Calculated properties

r²SCAN+rVV10 predicts that monoclinic Rb2CeUS4 (P2/m, No. 10) has a sizes of spin moments (with spin-orbit coupling, Ce) of 1.04 μB, a sizes of spin moments (with spin-orbit coupling, U) of 2.41 μB and a net spin moment (with spin-orbit coupling) of 3.88 μB per formula unit.
DFT (r2SCAN) predicts that CeTh5S6 (C2/m) has a sizes of spin moments (with spin-orbit coupling, Ce) of 0.89 μB and a net spin moment (with spin-orbit coupling) of 0.95 μB per formula unit.
DFT (r2SCAN) predicts that half-Heusler TiIrSn has a sizes of spin moments (with spin-orbit coupling, Ti) of 0.51 μB and a net spin moment (with spin-orbit coupling) of 0.81 μB per formula unit.
r²SCAN+U gives K2CuUCl8 (P2/m) a sizes of spin moments (with spin-orbit coupling, Cu) of 0.15 μB, a sizes of spin moments (with spin-orbit coupling, U) of 1.16 μB and a net spin moment (with spin-orbit coupling) of 0.90 μB per formula unit.
r²SCAN+U+rVV10 gives triclinic Cs2VI4Br2 (P-1, No. 2) a sizes of spin moments (with spin-orbit coupling, V) of 1.24 μB and a net spin moment (with spin-orbit coupling) of 1.05 μB per formula unit.
DFT (r2SCAN) gives tetragonal Ba2CoAuN (P4/mmm, No. 123) a sizes of spin moments (with spin-orbit coupling, Co) of 1.40 μB.
DFT (r2SCAN) gives rhombohedral Li2AgPuCl6 (R3, No. 146) a sizes of spin moments (with spin-orbit coupling, Pu) of 4.55 μB and a net spin moment (with spin-orbit coupling) of 4.85 μB per formula unit.
r²SCAN+U gives CrSnVO6 (P42nm) a sizes of spin moments (with spin-orbit coupling, Cr) of 2.36 μB.
DFT (r2SCAN) predicts that tetragonal CoPt3 (I4/mmm, No. 139) has a sizes of spin moments (with spin-orbit coupling, Co) of 2.21 μB, a sizes of spin moments (with spin-orbit coupling, Pt) of 0.28 μB and a net spin moment (with spin-orbit coupling) of 2.88 μB per formula unit.
r²SCAN+rVV10 gives monoclinic NpHfS4 (C2/m, No. 12) a sizes of spin moments (with spin-orbit coupling, Np) of 2.75 μB.
r²SCAN+U+rVV10 gives tetragonal Fr2VCl6 (I4/mmm, No. 139) a sizes of spin moments (with spin-orbit coupling, V) of 0.98 μB and a net spin moment (with spin-orbit coupling) of 1.00 μB per formula unit.
DFT (r2SCAN) gives monoclinic Sr2ScNpS6 (P2_1/c, No. 14) a sizes of spin moments (with spin-orbit coupling, Np) of 2.14 μB.
DFT (r2SCAN) predicts that monoclinic Y2WCrSi2C (Cm, No. 8) has a sizes of spin moments (with spin-orbit coupling, Cr) of 0.98 μB and a net spin moment (with spin-orbit coupling) of 0.72 μB per formula unit.
r²SCAN+rVV10 predicts that orthorhombic KAgAmTe3 (Cmcm, No. 63) has a sizes of spin moments (with spin-orbit coupling, Am) of 5.85 μB and a sizes of spin moments (with spin-orbit coupling, Te) of 0.16 μB.
DFT (r2SCAN) predicts that tetragonal YTiSb (I4/mmm, No. 139) has a sizes of spin moments (with spin-orbit coupling, Ti) of 1.30 μB.
DFT (r2SCAN) gives tetragonal VPd12Sn3 (P4/mmm, No. 123) a sizes of spin moments (with spin-orbit coupling, V) of 1.71 μB.